W2Mo2P5As3 (space group Cm), neutral Mo-on-W antisite (next to 3 As and 4 P), 36-atom cell by DFT-r2SCAN => mean outward shift of the defect site's first shell of neighbours 0.001 Å, largest shift of a host atom 0.007 Å
cubic W4SrO12 (space group Im-3m), neutral W vacancy, 34 atoms/cell by DFT-r2SCAN => mean outward shift of the defect site's first shell of neighbours 0.116 Å, largest shift of a host atom 0.353 Å